Q: What does WC give for Sc$_2$ZrPt$_3$ (Immm)?
A: The density of states within about 0.4 eV of the Fermi level is 0.514 states/eV per atom.

Task: estimate the r2SCAN+SOC result for Ba6NaCd2In3 (Immm) (+2% biaxial strain in the (010) plane).
Answer: density of states within about 0.4 eV of the Fermi level 0.798 states/eV per atom, energy relative to the unstrained cell 3.162 meV/atom and mean in-plane stress, positive in tension 0.631 GPa

Q: What does r2SCAN give for Ir2AgAuSn8 (I4/mmm)?
A: The density of states within about 0.4 eV of the Fermi level is 0.396 states/eV per atom, the highest zone-centre vibration of the computed cell is 169.4 cm⁻¹ and the energy of mixing from IrAuSn4 and IrAgSn4 in the P4/mmm structure is 0.740 meV/atom.

Task: estimate the rev-vdW-DF2 result for AlIn2GaPSb3 (Pm).
Answer: density of states within about 0.4 eV of the Fermi level 0.123 states/eV per atom

Q: What does WC give for La$_3$Cd$_2$ (I4/mmm)?
A: The density of states within about 0.4 eV of the Fermi level is 1.074 states/eV per atom.

Task: estimate the PBEsol result for TiNb$_3$W$_2$Al$_2$ (I4mm).
Answer: density of states within about 0.4 eV of the Fermi level 0.638 states/eV per atom, shear modulus (Hill average) 84.41 GPa, Young's modulus (Hill average) 219.3 GPa, highest zone-centre vibration of the computed cell 336.0 cm⁻¹, energy of mixing from Ti2WAl and Nb2WAl in the P4/mmm structure -19.77 meV/atom and Poisson's ratio (Hill average) 0.299

Q: What does HSE06 give for Cu$_2$In (C2/c)?
A: The density of states within about 0.4 eV of the Fermi level is 0.241 states/eV per atom and the highest zone-centre vibration of the computed cell is 200.9 cm⁻¹.

Q: What does BLYP give for Pd6CuAu2Zn3 (Cmmm) (at 10 GPa)?
A: The density of states within about 0.4 eV of the Fermi level is 0.258 states/eV per atom.

Q: What does HISS give for HfMoGe (Pnma) (+1% biaxial strain in the (010) plane)?
A: The density of states within about 0.4 eV of the Fermi level is 0.307 states/eV per atom, the energy relative to the unstrained cell is 3.043 meV/atom and the mean in-plane stress, positive in tension is 2.953 GPa.

Q: What does optB88-vdW give for ZrTi$_4$VN$_6$ (P3m1)?
A: The density of states within about 0.4 eV of the Fermi level is 0.506 states/eV per atom.

Q: What does r2SCAN+rVV10 give for YCoRuP$_2$ (F222)?
A: The density of states within about 0.4 eV of the Fermi level is 0.459 states/eV per atom and the energy of mixing from YCo2P2 and YRu2P2 in the I4/mmm structure is 59.36 meV/atom.

Task: estimate the PBEsol result for Hf$_5$FeS$_6$ (P$\bar{3}$1m) (remark: not the ground state).
Answer: density of states within about 0.4 eV of the Fermi level 0.513 states/eV per atom, spin polarisation near the Fermi level 5.42 %, shear modulus (Hill average) 85.35 GPa, Young's modulus (Hill average) 215.6 GPa, highest zone-centre vibration of the computed cell 355.0 cm⁻¹ and largest spin moment on one atom 2.777 μB